DFT results

Q: What does harmonic transition-state theory on RPBE//rev-vdW-DF2 give for the surface reaction CH3OH(ads) → CH3O(ads) + H(ads) on Cp-covered Rh(111) (1.9 Cp nm⁻²) (in-plane cell area 1.57 nm²)?
A: The log10(k_1/s⁻¹), forward step, T = 200 °C is 3.5, the log10(k_1/s⁻¹), forward step, T = 300 °C is 4.9, the log10(k_1/s⁻¹), forward step, T = 400 °C is 5.9 and the 300 °C reverse rate constant per site at unit coverages, log10(k/s⁻¹) is 7.7.